First-principles data

With WC, we obtain for HfTi2C3 in Immm a DOS within ~0.4 eV of EF of 0.162 states/eV per atom.
Calculations on the Cd_Cu defect in Ca2CuGe in Amm2, #38 (Cd doping level: 16.7%) with revPBE yield a DOS within ~0.4 eV of EF of 0.609 states/eV per atom.